Computed values

Compound; Space group; Case; Method; Remark; Result
Pu2O2Se; P-3m1; -; LDA; -; magnetic moment 2.00 μB per atom
CaFeAuSi2; I-4m2; -; PET-OMat-S (machine-learned potential); not the ground state; "elastic constant C44 54.82 GPa; Poisson's ratio (Hill average) 0.263; longitudinal speed of sound in a polycrystal 4.812 km/s; transverse speed of sound in a polycrystal 2.730 km/s; elastic Debye temperature 348.9 K"
In2Sc2YN5; R3m; -; LAK; -; formation energy -1.17 eV per atom
Pt6Cu2Zn; Fmmm; -; PET-OMat-S (machine-learned potential); without LO-TO splitting; highest zone-center phonon 216 cm⁻¹
GaFeLa2C; P4/mmm; -; r²SCAN; -; formation energy -0.29 eV per atom
CoCu7; Fm-3m; -; HSE06; not the ground state; magnetic moment 0.26 μB per atom
Nb2MnSe4; C2/m; spins alternating (001) planes; PBEsol; -; "density 6.932 g/cm³; mean distance to the nearest neighbour 2.555 Å"
AgCoTi6; I4/mmm; -; PET-OMat-S (machine-learned potential); -; volume 16.2 Å³ per atom
SnMn3; Pm-3n; -; PBEsol; not the ground state; magnetic moment 1.12 μB per atom
AlTlCs2Cl6; Fm-3m; +0.75% (111) biaxial strain; DD-PBE0; -; computed band gap 6.04 eV
ordered In0.5Ga0.5Bi; C2/m; +1.6% (001) biaxial strain; PET-MAD-S 1.6 (machine-learned potential); -; volume 28.7 Å³ per atom
SrBaZrVO6; F-43m; -; LDA; doubtful: it includes the strain energy of another functional's geometry; formation energy -3.58 eV per atom
Sn2Ba3O7; Cmmm; -2.4% (100) biaxial strain; mBEEF; -; computed band gap 2.69 eV
wolframite TaInO4; P2/c; -2% (010) biaxial strain; PBEsol; -; "median energy of the optical transitions 7.422 eV; energy relative to the unstrained cell 8.976 meV/atom; mean in-plane stress, positive in tension -5.740 GPa"
PbHf3O; Cmcm; -; r²SCAN; -; formation energy -1.06 eV per atom
InGaO3; P2/m; -; MACE-MPA-0 (machine-learned potential); -; formation energy -1.67 eV per atom
Ni3Pd3Fe2; Pmmm; -3% (001) biaxial strain; vdW-DF; -; "density of states within about 0.2 eV of the Fermi level 0.795 states/eV per atom; spin polarisation near the Fermi level -61.88 %; largest spin moment on one atom 3.090 μB"
TaSn2S3Se3; P3m1; -; optB88-vdW; doubtful: it includes the strain energy of another functional's geometry; formation energy -0.58 eV per atom
In3BP2As2; Cmm2; -; LDA; doubtful: it includes the strain energy of another functional's geometry; formation energy -0.03 eV per atom
CdMnSSe; Pmm2; spins ferromagnetic; r²SCAN; doubtful: it includes the strain energy of another functional's geometry; formation energy -0.88 eV per atom
AuAgLi2Sb4; P1; -; PET-MAD-S 1.6 (machine-learned potential); -; formation energy -0.16 eV per atom
PtIrRuMo3; Amm2; [001] axis strained uniaxially by +2.4%; PBEsol; doubtful; energy relative to the unstrained cell 8.848 meV/atom
Al2Au2Ni2ZrHf; P3m1; -; LDA; -; density of states within about 0.2 eV of the Fermi level 0.474 states/eV per atom
AgNiPd6; P4/mmm; [001] axis strained uniaxially by +0.5%; PBEsol; doubtful: differences from other cells or methods may come from unequal k-meshes, smearings or other settings; "magnetocrystalline anisotropy (positive for an easy axis) -0.018 meV/atom; magnetocrystalline anisotropy per volume (positive for an easy axis) -0.205 MJ/m³"